Computed values

We ran ωB97M-V/C-PCM//B3LYP-D4 on the reaction Si(OH)2F-OSiH3 + HF + HCl (aq, Si-O cleavage, SiO2 cluster model) (with 3 extra water molecules treated explicitly, 1 mol L⁻¹ preassembled etchant, via an associative pathway) (remark: this method missed its lab check) and found that its Gibbs energy of the reactant complex relative to the separated reactants (25 °C) is 18.7 kJ/mol, its Gibbs energy of the first transition state relative to the separated reactants (Si-F forms and H transfer, 25 °C) is 51.3 kJ/mol, its Gibbs energy of the first intermediate relative to the separated reactants (adduct, 25 °C) is 31.4 kJ/mol, its Gibbs energy of the second transition state relative to the separated reactants (H transfer, 25 °C) is 34.1 kJ/mol, its Gibbs energy of the second intermediate relative to the separated reactants (adduct, 25 °C) is 33.1 kJ/mol and its Gibbs energy of the product complex relative to the separated reactants (25 °C) is 9.0 kJ/mol. We ran r2SCAN+rVV10 on the reaction HfCl4 → HfCl3* + Cl* (dissociative adsorption) on W(110)-(2×1)-O surface (0.5 ML, threefold hollow sites) (lateral cell area of 1.13 nm²) (remark: not checked against measurements) and found that its adsorption energy before reaction (negative if bound) is -2.17 eV, its reaction energy (from the separated reactants to the product) is -2.35 eV and its reaction energy (from the separated reactants to the product, at the best site found) is -2.55 eV. We ran optB88-vdW//rev-vdW-DF2 on SiH2SiH2* on Si-terminated PtSi(011) (setting with b < a < c) (remark: the same calculation in rev-vdW-DF2 missed its lab check) and found that its formation energy (against SiH4(g) and H2(g)) is -1.46 eV. When clean anatase TiO2(101) with adsorbed CF2 (not dissociated, surface concentration 0.86E14 cm-2) is calculated with r2SCAN+rVV10 (remark: at best metastable, as a reacted form is lower in r2SCAN+rVV10), the shortest bond from adsorbate C to surface Ti is 2.09 Å, the shortest bond from adsorbate C to surface O is 1.36 Å and the largest change in C-F bond length on adsorption is 0.047 Å. When a Ga atom (bonded to 4 O; 3.20 Å from the defect) at interstitial H (charge -1; as H on metal; nearest metals Ga at 1.6 Å, Zn at 3.0 Å, In at 3.0 Å, Zn at 3.1 Å and Ga at 3.2 Å) in amorphous InGaZnO4 (cooled at 270 K/ps) is calculated with HSE06 on r2SCAN geometries (remark: such values missed their lab check; a learned potential made the glass; usually not the lowest form at this charge; includes a lasting rearrangement of the glass), the quadrupole coupling C_Q of ⁷¹Ga is -20.8 MHz. We ran PBE0-D3(BJ)//ωB97X-D3(BJ) on the gas-phase dissociative ionization e⁻ + i-C4H10 → iBu + H⁺ + 2 e⁻ (parent molecule: isobutane) and found that its thermochemical threshold energy at 0 K is 17.79 eV. We ran r2SCAN+rVV10 on single Sb adatom on a freestanding 1T-SnS2 monolayer (remark: depends on the cell's size; a carrier spreads over the cell; not checked against measurements) and found that its formation energy when neutral (from solid Sb) is 1.81 eV. When the Ge(GeH3)2(OH)-H + HO2⁻ reaction (aqueous Ge–H oxidation, Ge cluster model) (3 extra explicit waters, c(etchant) = 1 mol/L, oxidation in one step) is calculated with ωB97M-V/C-PCM//B3LYP-D4 (remark: this method missed its lab check; B3LYP-D4 and ωB97M-V disagree, so the saddle may be misplaced; probably too high, as this functional overestimates saddles with a long O-O bond; ωB97M-V's barriers for Ge and SiGe are far above those from measured etch rates), the Gibbs energy barrier at 25 °C (largest rise from the reactants or any minimum reached first) is 133.5 kJ/mol and the log10 of the Eyring rate per bond in s⁻¹ (25 °C, 1 mol/L of etchant) is -10.6. When tetrakis(dimethylamido)hafnium adsorbed on a full inhibitor layer of butanal (bound by butanal → C4H7O* + ½ H2; 5.9 per nm²), less one molecule per cell, on Mo (110), bare (A = 1.54 nm², P = 10 Pa) is calculated with transition-state theory on rev-vdW-DF2//r2SCAN+rVV10 (remark: not checked against measurements; with estimated vibrations), the log10 of the equilibrium fractional coverage by the intact molecule, ignoring reactions (250 °C) is -10.0. When a surface O atom (bonded to 3 Zr; 1.9 Å below the surface's top heavy atom; one of 3 alike) of monoclinic ZrO2(-111) fluorinated to 18.0 F atoms/nm² is calculated with PBEsol ΔSCF on r2SCAN+rVV10 geometries (remark: its lab check passed, but had no case like this; the surface is metastable, as it has a lower form), the core-level O 1s binding energy (from the vacuum level, calibrated to one measured line) is 538.03 eV and the core-level O 1s binding-energy shift (relative to the substrate's own line) is 0.51 eV. When octafluorocyclobutane adsorbed on hydroxylated monoclinic HfO2(-111), with 2.3 terminal OH and 2.3 bridging OH per nm² (coverage 0.76 per nm², intact) is calculated with rev-vdW-DF2//r2SCAN+rVV10 (remark: not checked against measurements), the adsorption energy (negative if bound) is -0.39 eV. We ran rev-vdW-DF2 on the reaction Mo(N(CH3)2)2(NH)* → Mo(HN(CH3)2)(N(CH3)2)N* on Mo/N-terminated β-Mo2N(001) (remark: this method puts whole depositions too far uphill) and found that its reaction energy (each species adsorbed separately) is 0.37 eV. When thermal ALD of Al3Sc on Al/Sc-terminated Al3Sc(111) from Sc(Me-amd)3, then Al(CH3)3, then H2 (doses: 10 Pa for 2 s then 100 Pa for 10 s then 100 Pa for 10 s, with 5 s purges, Me-amd: N,N'-dimethylacetamidinate) is calculated with a mean-field microkinetic model on rev-vdW-DF2 (worse than guessing on published processes) (remark: this model missed its lab check; the precursor already loosens a ligand as it lands; the model has no sink for the precursor's carbon, so any that stays limits growth; saturation is unsure, as dense layers rebuild the surface; no growth of Al3Sc, with solid ScN favoured; that may be false, as this functional puts deposition too far uphill), the net Al growth per cycle (100 °C) is 0.00 atoms/nm² and the net Sc growth per cycle (100 °C) is 0.00 atoms/nm². When acetylacetone (enol) adsorbed on bare TiN(111), ending in Ti (not dissociated, surface concentration 1.08E14 cm-2) is calculated with r2SCAN+rVV10 (remark: this method missed its lab check; may include a change of the slab's magnetic state; the slab's magnetism is unchecked; the slab's magnetism is probably much exaggerated; at best metastable, as a reacted form is lower in r2SCAN+rVV10), the adsorption energy (negative if bound) is -4.32 eV. When the dissociation of adsorbed SiH2CH3 into adsorbed SiHCH3 and H on the Co/Si-terminated CoSi(100) surface is calculated with r2SCAN+rVV10//rev-vdW-DF2 (remark: the same calculation in rev-vdW-DF2 missed its lab check; the slab's lower magnetic state isn't used), the activation barrier from the adsorbed reactant is 0.08 eV. We ran r2SCAN on r2SCAN+rVV10 geometries on a surface Si atom (bonded to 3 N, and to C of the adsorbate; 1.4 Å below the adsorbate-free surface's top heavy atom) beside reacted CO (turned into CH2NO (with NH2 from the slab, on Si)) on β-Si3N4(0001) with 6.0 NH2 and 6.0 NH per nm² (coverage 0.67 per nm²) (remark: other products may be lower) and found that its Bader charge of Si (ground state) is 3.00 e and its Bader charge of Si (with the core hole, counting its charge) is 2.70 e.